GaAlPSb (space group P-4m2), 4.5 GPa / MS0 / volume per atom 23.1 Å3/atom
Al<sub>2</sub>WO<sub>6</sub> (space group P-31m) / DFT-LDA / volume per atom 9.2 Å3/atom